Simulation summary

We ran DFT-PBEsol on CdHgZnTe3 in Imm2, No. 44 and found that its calculated gap between filled and empty levels is 0.037 eV.

When VAu4 (110) in I4/m, No. 87 (film thickness 13.8 Å) is calculated with SevenNet-l3i5 (machine-learned potential), the surface energy is 0.85 J/m2.

We ran DFT-PBEsol on SnSi2Ge3 (11-20) in P3m1, No. 156 (H-capped slab of thickness 6.1 Å) and found that its ionization energy is 4.68 eV.

When a neutral Cl vacancy in RbO3Cl in R3m (35-atom cell) is calculated with DFT-r2SCAN, the net spin moment of the cell is 1 μB and the largest spin moment on one atom is 0.308 μB.

When CuCr2Se4 in I4_1/amd, No. 141 is calculated with DFT-PBEsol (remark: doubtful: the average over energy may be far from the value at the Fermi level itself, and can even change the other way), the density of states within about 0.4 eV of the Fermi level is 0.346 states/eV per atom.

When Ta2O5 in Pmmn is calculated with DFT-PBE (remark: doubtful: it includes the strain energy of another functional's geometry), the energy of formation is -2.94 eV/atom. In the lab, Ta2O5 (phase not stated) shows a formation enthalpy of -2100 kJ/mol (298 K).

When a neutral S vacancy in GeS in R3m (32-atom cell) is calculated with DFT-PBEsol, the mean outward shift of the defect site's first shell of neighbours is -0.152 Å and the largest shift of a host atom is 0.446 Å.

We ran DFT-PBE on MnSeO4 in Cmcm and found that its net moment is 0.83 μB/atom.

We ran DFT-PBEsol on Ga2AlAs2Sb (100) in I-4m2, No. 119 (film thickness 8.4 Å) (remark: doubtful: it includes the strain energy of another functional's geometry) and found that its surface energy is 0.65 J/m2.

We ran vdW-DF-C09 on Hf5AlN8 in I-4m2 (far pair) (remark: doubtful: the moment doesn't fit the electron count, so bands are partly filled on this k-mesh) and found that its net spin moment of the cell is 1.649 μB and its largest spin moment on one atom is 0.115 μB.

We ran PBE+D3 on Ga2AlSb3 (010) in Imm2, No. 44 (film thickness 19.5 Å) and found that its electron affinity is 4.05 eV.

When neutral Hf on the Zr site in HfZrMo2Si2 in Pmc2_1, No. 26 (24-site supercell) is calculated with DFT-PBEsol, the density of states within about 0.4 eV of the Fermi level is 0.456 states/eV per atom.

We ran DFT-PBEsol on HgZnTe2 (11-20) in R3m, No. 160 (film thickness 8.9 Å) and found that its mean distance to the nearest neighbour is 2.645 Å, its distance between the film's outermost nuclei is 7.497 Å and its shortest distance between two atoms is 2.589 Å.

When Fe incorporated on the Co sublattice in CoNi3O4 in Cmmm, No. 65 (1 out of 4) is calculated with DFT-PBE, the lattice constant a is 6.015 Å, the lattice constant b is 8.499 Å, the lattice constant c is 2.980 Å, the mean distance from the doped site to its 6 nearest neighbours is 2.112 Å and the change in volume per atom is 0.273 %.

We ran SCAN on neutral interstitial C in Re2AlB2 in Cmmm, No. 65 (25 atoms per supercell, pure elements as reference) (remark: doubtful: it includes the strain energy of another functional's geometry) and found that its defect formation energy is 3.39 eV.

When YF3 (010) in Pnma, No. 62 (film thickness 6.9 Å) is calculated with SCAN (remark: doubtful: it includes the strain energy of another functional's geometry), the surface energy is 0.58 J/m2.